Calculated properties

With PBEsol+U, we obtain for FeLaF6 [Fm-3m, no. 225] a net magnetization of 0.62 μ_B/atom.